Formula & Space group & System & Functional & Remark & Result \\
\hline
BaIn2Ga2 & I4/mmm & at a pressure of 6 GPa & r²SCAN+SOC & - & volume 23.4 Å³/atom \\
Y2Co4SiGeAs2 & Amm2 & - & r²SCAN+rVV10 & - & magnetic moment 0.30 μB/atom \\
Al4N3As & Pmm2 & - & rMS-RPBEl & doubtful: it includes the strain energy of another functional's geometry & formation energy -0.85 eV/atom \\
SrIr3B2 & P6/mmm & - & SG4 & - & density of states within about 0.2 eV of the Fermi level 0.175 states/eV per atom; shear modulus (Hill average) 140.1 GPa; Young's modulus (Hill average) 352.2 GPa; elastic constant C11 419.6 GPa; elastic constant C12 151.7 GPa; elastic constant C13 136.5 GPa \\
ScZrCuZn & P4mm & - & PBEsol & - & Drude plasma energy (in the basal plane) 2.845 eV; Drude plasma energy (along c) 3.921 eV; resistivity times mean free path, ρλ (mean over directions) 13.44 10⁻¹⁶ Ω m²; resistivity times mean free path, ρλ (in the basal plane) 15.83 10⁻¹⁶ Ω m²; resistivity times mean free path, ρλ (along c) 10.31 10⁻¹⁶ Ω m²; Poisson's ratio (Hill average) 0.378 \\
SrIrFeB2 & I-4m2 & - & r²SCAN+rVV10 & - & density of states within about 0.2 eV of the Fermi level 0.604 states/eV per atom; spin polarisation near the Fermi level -75.23 %; largest spin moment on one atom 1.369 μB \\
Nb5Ni & Cmmm & +2% biaxial strain in the (001) plane & r2SCAN & - & lattice constant a 4.663 Å; lattice constant b 13.58 Å; lattice constant c 3.238 Å; density 8.472 g/cm³; mean distance to the nearest neighbour 2.741 Å; shortest distance from Ni to its first shell of neighbours 2.736 Å \\
FeRh2In & P4/mmm & at a pressure of 12 GPa & SevenNet-l3i5 (machine-learned potential) & without LO-TO splitting & highest zone-center phonon 227 cm-1 \\
MgCdSi2P4 & I-4 & -1.2% biaxial strain in the (001) plane & WC & - & calculated band gap 1.48 eV \\
Cd2SiS4 & I-42m & - & PBEsol & without LO-TO splitting & highest zone-center phonon 524 cm-1 \\
LiPdP & F-43m & - & r2SCAN & - & electron-phonon coupling constant λ 0.730; electrons' mean free path at 300 K 4.779 nm \\
MnCuPtAu & Pmmm & at the lattice parameters of MnIrPtAu & PBEsol & - & density of states within about 0.4 eV of the Fermi level 0.340 states/eV per atom; highest zone-centre vibration of the computed cell 217.8 cm⁻¹; largest spin moment on one atom 4.005 μB \\